Computed values

Within rev-vdW-DF2 on r2SCAN+rVV10 geometries, one Re adatom on free-standing 1L 1H-MoS2 with one substitutional Nb (Nb_Mo) (remark: the same calculation in r2SCAN+rVV10 missed its lab check; a lower state that displaces an atom of the sheet isn't counted) is found to have an E_bind at the most favourable binding site, free-atom reference, positive when bound of 3.97 eV and a relative energy of the deepest site (zero: adatom on pristine sheet) of -2.10 eV.
The Zn-Cl complex formed by replacing two Cu atoms with one Zn and one Cl in cubic copper (space group Fm-3m) (108-site cell, d_pair = 2.87 Å, site-to-site distance 2.53 Å, 4 host neighbors in common) was studied in PBEsol on rescaled r2SCAN geometries (remark: the same calculation in r2SCAN missed its lab check on indium's pairs in Cu and Ag), where its binding energy of the complex (positive if association is favoured) equals 0.002 eV.
Within PBEsol on rescaled r2SCAN geometries, the substitutional-interstitial Mn-N pair (Mn on the Ru site) in hexagonal elemental ruthenium (space group P6_3/mmc) (96-atom host supercell) (remark: not checked against measurements; the functionals find different magnetic states) is found to have an Eb of the most stable configuration found (Eb > 0 for attraction) of 0.588 eV.
Within RPBE on rescaled r2SCAN geometries, the Cu-Cu pair (Cu on Ru's site) in RuAl (space group Pm-3m) (CsCl type structure, 108-site supercell, 5.19 Å apart, on lattice sites 5.17 Å apart, sharing 1 host neighbour) (remark: not checked against measurements) is found to have a binding energy of the complex (positive if association is favoured) of -0.019 eV.